We ran r2SCAN+rVV10 on a surface Cu atom (bonded to 9 Cu, and to B and Br of the adsorbate; 0.1 Å above the adsorbate-free surface's top heavy atom; one of 3 alike) beside intact adsorbed BBr3 on bare Cu(111) (coverage 1.14 per nm²) (remark: at best metastable, as a reacted form is lower) and found that its shortest bond length Cu-Cu is 2.50 Å, its longest bond length Cu-Cu is 2.56 Å, its bond length Cu-B (to the adsorbate) is 2.24 Å and its bond length Cu-Br (to the adsorbate) is 2.55 Å.